First-principles data

[DFT-HSE06] Al2 Co3 Ni1 Pt4 (Amm2): calculated band gap Eg = 0.00 eV
[PET-MAD-S 1.6 (machine-learned potential)] Ga2 Sn1 Y5 (Fmmm), Cd substitutional on Sn, 1 out of 4: substitution energy E_sub = 1.69 eV
[DFT-HSE06] As4 Be1 Sn2 Zn1 (I-4): E_f = -0.26 eV/atom
[HSEsol] Ti4 Zr1(100) surface (I4/m), slab thickness = 13.1 Å (remark: doubtful: it includes the strain energy of another functional's geometry): surface energy = 1.93 J m⁻²
[SevenNet-0 (machine-learned potential)] As5 In6 P1 (Cm): polycrystalline shear wave velocity = 1.859 km/s, Debye temperature ΘD from the average sound velocity = 201.7 K
[r²SCAN+D3(BJ)+SOC] β-Ti3Au (Pm-3n), Hf substitutional on Au, 1 out of 8: substitution energy E_sub = 2.92 eV
[DFT-HSE06] Ag1 Rh5 Se8 (F-43m), Te substitutional on Se (next to 4 Rh), 3.12% Te-doped: DOS within ~0.4 eV of EF = 0.347 states/eV per atom
[DFT-r2SCAN] Ag1 Au4 Ba2 Si3 (C222), As substitutional on Si (5-fold site), 1 out of 9: DOS within ~0.4 eV of EF = 0.348 states/eV per atom
[DFT-PBEsol] BeCd2ZnS4 (R3m), (11-20) surface, 9.6 Å film: surface energy = 0.29 J m⁻²
[DFT-HSE06] Au4 Ba2 Mg1 Si3 (P-4m2), neutral Si vacancy defect (4-fold site), 40-atom simulation cell: DOS within ~0.4 eV of EF = 0.364 states/eV per atom
[HISS] double perovskite Sr2CeIrO6(010) surface, slab thickness = 11.7 Å: max. atomic spin moment ms = 0.546 Bohr magnetons
[DFT-HSE06] Ag1 Cu8 Pt3(001) surface (C2/m), slab thickness = 12.8 Å: calculated band gap Eg = 0.00 eV
[r²SCAN+D3(BJ)] H2 O5 Sr3 V2 (Immm) (remark: not the ground state): DOS within ~0.4 eV of EF = 0.187 states/eV per atom, spin polarisation in the vicinity of the Fermi level = 99.43 %, max. atomic spin moment ms = 1.469 Bohr magnetons
[DFT-r2SCAN] O4 Sn1 Zn2(110) surface (Cmmm), slab thickness = 14.4 Å: surface energy = 0.56 J m⁻²
[r²SCAN+rVV10] CoCNO2H5Cl2 (C2/c): unit-cell parameter a = 7.535 Å, unit cell dimension b = 11.27 Å, unit-cell edge length c = 6.802 Å
[MACE-MPA-0 (machine-learned potential)] Cu1 In2 Ni1 Pd1 (P3m1): bulk modulus B = 91 GPa